Simulation summary

[HSE06] •C≡Si3 defect near the interface of SiO2 on polar-face 4H-SiC in model 4, 0.9 Å deep in 4H-SiC, interface 2, C-face (000-1) 4H-SiC/SiO2 (remark: one site in one model): M_tot (spin) for charge state -1 = 0.00 Bohr magnetons, shortest interatomic distance from the C atom to a bonded neighbour, Si, charge state -1 = 1.8 Å, Q(C) from IAO analysis, charge state -1 = -1.20 e
[HSE06] a-Al2O3/a-In3GaZn2O8 interface with a nearby oxygen vacancy, at a depth of 4.2 Å in amorphous In3GaZn2O8 from interface 2, 3-fold coordinated by In (remark: one site in one model; the defect moves or rebonds away from this site): M_tot (spin) for charge state +2 = 0.00 Bohr magnetons, shortest In–In internuclear distance across the vacancy with defect charge q = +2 = 3.29 Å
[HSE06] O vacancy with added N near the amorphous SiO2/amorphous InGaZnO4 interface (model 2), 1.3 Å from interface 2 on the amorphous InGaZnO4 side (remark: one site in one model): M_tot (spin) for charge state +3 = 2 Bohr magnetons, shortest interatomic distance from the N atom to a bonded neighbour, O, charge state +3 = 1.235 Å, Q(N) from IAO analysis, charge state +3 = -0.15 e, largest atomic Hirshfeld spin population, on N, charge state +3 = 1.09 Bohr magnetons
[HSE06] interstitial H atom in the vicinity of the a-HfO2/a-SiO2 interface, 2.3 Å inside a-SiO2 from interface 2, coordinated by 1 O (q = +1) or 1 Si (q = -1) (remark: one site in one model; its depth differs with its charge): M_tot (spin) for charge state +1 = 0.00 Bohr magnetons, shortest interatomic distance from the H atom to a bonded neighbour, O, charge state +1 = 0.983 Å, Q(H) from IAO analysis, charge state +1 = 0.40 e
[RPBE-D3(0) on r²SCAN+rVV10 geometries] atomic bromine (one atom) on freestanding 1L 1H-WS2 with one vacancy in the top S sublayer, where it lands from below: total magnetization = 1 Bohr magnetons
[HSE06] interstitial H atom in the vicinity of the a-Al2O3/a-InGaZnO4 interface, 1.7 Å inside a-InGaZnO4 from interface 1, coordinated by 1 O (q = +1) or 2 In (q = -1) (remark: one site in one model): M_tot (spin) for charge state +1 = 0.00 Bohr magnetons, shortest interatomic distance from the H atom to a bonded neighbour, O, charge state +1 = 0.963 Å, Q(H) from IAO analysis, charge state +1 = 0.37 e
[HSE06] 2Al+1Ga-backed N dangling-bond trap near Si3N4 on polar-face Al0.25Ga0.75N, N-face Al0.25Ga0.75N(000-1)/Si3N4, interface no. 2, 1.0 Å on the Al0.25Ga0.75N side (remark: one site in one model): M_tot (spin) for charge state -1 = 0.00 Bohr magnetons, shortest interatomic distance from the N atom to a bonded neighbour, Al, charge state -1 = 1.801 Å, Q(N) from IAO analysis, charge state -1 = -1.07 e
[HSE06] Cr interstitial within a freestanding 2H-MoS2 monolayer (remark: the same atoms are lower as another defect; may be a broken-symmetry spin state; such sites, shapes and spins missed their lab check): M_tot (spin only, q = +1) = 1 Bohr magnetons, M_tot (spin only, q = 0) = 0.0 Bohr magnetons, M_tot (spin only, q = -1) = 1 Bohr magnetons
[HSE06] near-interfacial (V_O + N) defect in the a-Al2O3/bixbyite In2O3(001) heterostructure, depth into In2O3 (bixbyite) from interface 1: 4.7 Å (remark: one site in one model): M_tot (spin) for charge state +1 = 0.00 Bohr magnetons, shortest interatomic distance from the N atom to a bonded neighbour, O, charge state +1 = 1.556 Å, Q(N) from IAO analysis, charge state +1 = -0.59 e
[HSE06] free-standing 2H-MoTe2 monolayer with Pd at the Mo site (remark: may be a broken-symmetry spin state; such sites, shapes and spins missed their lab check): M_tot (spin only, q = -1) = 1 Bohr magnetons, M_tot (spin only, q = -2) = 0.0 Bohr magnetons
[HSE06] O vacancy next to 2 substitutional N on 2 neighboring O sites, near the interface of amorphous Al2O3 on amorphous InGa3Zn2O8, 0.3 Å from interface 1 on the amorphous InGa3Zn2O8 side (remark: one site in one model): M_tot (spin) for charge state -2 = 0.00 Bohr magnetons
[RPBE-D3(0) on r²SCAN+rVV10 geometries] one F atom on free-standing pristine monolayer h-BN, at the transition state for passing through (remark: bonds of the sheet break open): total magnetization = 1 Bohr magnetons
[HSE06] an N vacancy near the interface of SiO2 on Si3N4, 0.7 Å into the amorphous Si3N4 from interface 1, at a site bonded to 3 Si (remark: one site in one model): M_tot (spin) for charge state 0 = 1 Bohr magnetons, shortest Si–Si internuclear distance across the vacancy with defect charge q = 0 = 2.44 Å, largest atomic Hirshfeld spin population, on Si, charge state 0 = 0.42 Bohr magnetons
[HSE06] Al substituting for In, with H added, near the a-HfO2/a-In2O3 interface, 6.7 Å from interface 1 on the amorphous In2O3 side (remark: one site in one model): M_tot (spin) for charge state +1 = 0.00 Bohr magnetons
[HSE06] an O vacancy with added N near the interface of amorphous HfO2 on amorphous InGa3Zn2O8, 6.3 Å into the amorphous InGa3Zn2O8 from interface 1 (remark: one site in one model): M_tot (spin) for charge state +1 = 0.00 Bohr magnetons, shortest interatomic distance from the N atom to a bonded neighbour, O, charge state +1 = 1.493 Å, Q(N) from IAO analysis, charge state +1 = -0.51 e
[HSE06] free-standing 2H-WS2 monolayer with La at the W site (remark: the spin is unsure; such sites, shapes and spins missed their lab check): M_tot (spin only, q = +1) = 2 Bohr magnetons, M_tot (spin only, q = 0) = 1 Bohr magnetons
[HSE06] a-HfO2/a-InGaZnO4 interface with a nearby oxygen vacancy, layer: amorphous InGaZnO4, distance from interface 1: 5.1 Å, bonded atoms: 2 Ga + 1 In + 1 Zn (remark: one site in one model; the defect moves or rebonds away from this site): M_tot (spin) for charge state +2 = 0.00 Bohr magnetons, shortest Ga–Ga internuclear distance across the vacancy with defect charge q = +2 = 3.00 Å
[HSE06] Ge_Sn point defect in suspended monolayer 1T-SnSe2 (remark: such sites, shapes and spins missed their lab check): M_tot (spin only, q = 0) = 0.0 Bohr magnetons, d_min(Ge–Se) in charge state 0 = 2.58 Å, net atomic charge of Ge from Bader analysis, charge state 0 = 1.14 e, M_tot (spin only, q = -1) = 1 Bohr magnetons, d_min(Ge–Se) in charge state -1 = 2.63 Å, net atomic charge of Ge from Bader analysis, charge state -1 = 1.04 e
[HSE06] free-standing 2H-WSe2 monolayer with Au at the W site (remark: the spin is unsure; may be a broken-symmetry spin state; such sites, shapes and spins missed their lab check): M_tot (spin only, q = +1) = 0.0 Bohr magnetons
[HSE06] silicon vacancy close to the Si(110)/SiO2 interface, 1.0 Å into the Si from interface 1, at a site bonded to 1 O + 3 Si (remark: one site in one model): M_tot (spin) for charge state +2 = 0.00 Bohr magnetons, smallest O-Si spacing across the vacancy for defect charge +2 = 1.65 Å
[HSE06] H_i near the SiO2/GaN interface, both polar faces of GaN, interface 2: SiO2 on the (000-1) N-terminated face of GaN, site 2.2 Å into the GaN, bonded to 1 N at q = +1, to 3 Ga at q = -1 (remark: one site in one model): M_tot (spin) for charge state 0 = 1 Bohr magnetons, shortest interatomic distance from the H atom to a bonded neighbour, Ga, charge state 0 = 1.948 Å, Q(H) from IAO analysis, charge state 0 = 0.05 e, largest atomic Hirshfeld spin population, on H, charge state 0 = 0.33 Bohr magnetons
[HSE06] O vacancy near the interface of a HfO2 and SiO2 bilayer on Si(001), HfO2 outermost, 0.2 Å into the Si from interface 4, the lower (001) face of Si against SiO2, at a site bonded to 2 Si (remark: one site in one model): M_tot (spin) for charge state -2 = 0.00 Bohr magnetons, shortest Si–Si internuclear distance across the vacancy with defect charge q = -2 = 5.69 Å
[HSE06] 2Si+1Ga-backed N dangling-bond trap near Si3N4 on polar-face GaN, a-Si3N4/GaN(0001) Ga-face, interface 1, 1.1 Å into the a-Si3N4 (remark: one site in one model): M_tot (spin) for charge state 0 = 1 Bohr magnetons, shortest interatomic distance from the N atom to a bonded neighbour, Si, charge state 0 = 1.801 Å, Q(N) from IAO analysis, charge state 0 = -0.76 e, largest atomic Hirshfeld spin population, on N, charge state 0 = 0.60 Bohr magnetons
[HSE06] O vacancy near the Al2O3/As-terminated In0.5Ga0.5As(001) interface, 1.0 Å into the amorphous Al2O3 from interface 1, the upper As-terminated (001) face of In0.5Ga0.5As against Al2O3, at a site bonded to 3 Al (remark: one site in one model): M_tot (spin) for charge state 0 = 0.00 Bohr magnetons, shortest Al–Al internuclear distance across the vacancy with defect charge q = 0 = 2.82 Å
[HSE06+D3(BJ)] Se vacancy with added F near the interface of amorphous HfO2 on monolayer WSe2, 1L-WSe2 side of interface 1, defect-interface separation 1.6 Å (remark: one site in one model; its depth differs with its charge): M_tot (spin) for charge state -2 = 1 Bohr magnetons, shortest interatomic distance from the F atom to a bonded neighbour, Hf, charge state -2 = 1.926 Å, Q(F) from IAO analysis, charge state -2 = -0.52 e, largest atomic Hirshfeld spin population, on W, charge state -2 = 0.60 Bohr magnetons
[HSE06-D3(BJ) on r²SCAN+rVV10 geometries] atomic hydrogen (one atom) on freestanding 1L 1H-WS2 with one vacancy in the top S sublayer, saddle-point configuration for penetration: total magnetization = 1 Bohr magnetons, size of the largest atomic moment that opposes the main one (in its PAW sphere) = 0.08 μB, size of the largest atomic moment (in its PAW sphere) = 0.46 μB, computed band gap at Γ for a periodic sheet of 80 atoms = 1.13 eV
[HSE06] silicon dangling bond with two N neighbors and one O neighbor, near the interface between Si(001) and Si4O5N2, 1.9 Å from interface 1 on the amorphous Si4O5N2 side (remark: one site in one model): M_tot (spin) for charge state +1 = 0.00 Bohr magnetons, shortest interatomic distance from the Si atom to a bonded neighbour, O, charge state +1 = 1.597 Å, Q(Si) from IAO analysis, charge state +1 = 1.62 e
[r²SCAN] single Ga impurity in hydrogenated a-SiC with 42% H, charge state 0, averaged over cells (remark: the glass is a bond-switching model; charge or spin leaves the guest in some cells): net spin moment at the migration saddle point = 1 Bohr magnetons, distance between Ga and the closest neighboring atom in the activated state of migration = 1.95 Å, saddle-point strain energy of the amorphous network during migration = 3.06 eV